{"compound": "Ag3 K2 Rb1 Sb2", "space_group": "R-3m", "method": "PBEsol", "remark": "doubtful", "hole mass (harmonic mean over directions) [m_e]": 0.485}
{"compound": "Cs1 I1 Li2 Te1", "space_group": "I4mm", "method": "PBEsol", "remark": "doubtful", "hole mass (harmonic mean over directions) [m_e]": 1.058}
{"compound": "Mg4 O1 Te3", "space_group": "R3m", "method": "PBEsol", "hole mass (harmonic mean over directions) [m_e]": 0.371}
{"compound": "ordered Cs0.5Rb1.5SbF5", "space_group": "Amm2", "method": "r2SCAN", "remark": "doubtful", "hole mass (harmonic mean over directions) [m_e]": 6.209}
{"compound": "Mg1 Po1", "space_group": "F-43m", "method": "PBEsol+SOC", "hole mass (harmonic mean over directions) [m_e]": 0.072, "shear modulus (Hill average) [GPa]": 8.46, "Young's modulus (Hill average) [GPa]": 23.14, "elastic constant C11 [GPa]": 35.88, "elastic constant C12 [GPa]": 25.67}
{"compound": "Ge1 Pt1 S1", "space_group": "P2_13", "method": "AM05", "hole mass (harmonic mean over directions) [m_e]": 0.332}
{"compound": "SrMgNI", "space_group": "P-3m1", "method": "PBEsol", "remark": "doubtful", "hole mass (harmonic mean over directions) [m_e]": 2.829}
{"compound": "Al5 P3 Se3", "space_group": "Pmm2", "method": "PBEsol", "hole mass (harmonic mean over directions) [m_e]": 0.717, "shear modulus (Hill average) [GPa]": 30.37, "Young's modulus (Hill average) [GPa]": 77.34, "highest zone-centre vibration of the computed cell [cm⁻¹]": 452.0, "Poisson's ratio (Hill average)": 0.273, "longitudinal speed of sound in a polycrystal [km/s]": 5.554}
{"compound": "As4 Be1 Hg1 Sn2", "space_group": "I-42m", "method": "LMBJ", "hole mass (harmonic mean over directions) [m_e]": 0.098}
{"compound": "ordered SbSeBr0.25Cl0.75", "space_group": "P3m1", "method": "r²SCAN+D3(BJ)", "hole mass (harmonic mean over directions) [m_e]": 1.009, "highest zone-centre vibration of the computed cell [cm⁻¹]": 222.8, "energy of mixing from SbSeCl and SbSeBr in the P3m1 structure [meV/atom]": 0.838}
{"compound": "ZnGa4As4S", "space_group": "R3m", "method": "LDA", "hole mass (harmonic mean over directions) [m_e]": 0.102}
{"compound": "Cd1 P1 Sb1 Sr2", "space_group": "Cmc2_1", "method": "PBEsol", "hole mass (harmonic mean over directions) [m_e]": 0.304, "shear modulus (Hill average) [GPa]": 25.44, "Young's modulus (Hill average) [GPa]": 63.58, "Poisson's ratio (Hill average)": 0.250, "longitudinal speed of sound in a polycrystal [km/s]": 3.904}
{"compound": "Ba3 Be1 N2 O1", "space_group": "P4/mmm", "method": "PBEsol", "hole mass (harmonic mean over directions) [m_e]": 0.825, "shear modulus (Hill average) [GPa]": 19.77, "Young's modulus (Hill average) [GPa]": 54.20, "elastic constant C11 [GPa]": 112.6, "elastic constant C12 [GPa]": 41.84}
{"compound": "Cl5 Rb2 S1 Ta1", "space_group": "I4mm", "method": "OFR2", "remark": "doubtful", "hole mass (harmonic mean over directions) [m_e]": 1.596}
{"compound": "Hg2 S1 Se4 Te1 Zn4", "space_group": "C2", "method": "optB88-vdW", "remark": "doubtful: the gap is so narrow that the bands may be inverted", "hole mass (harmonic mean over directions) [m_e]": 0.078}
{"compound": "ordered Mo0.5W0.5O3", "space_group": "Pma2", "method": "r2SCAN", "remark": "doubtful", "hole mass (harmonic mean over directions) [m_e]": 1.542}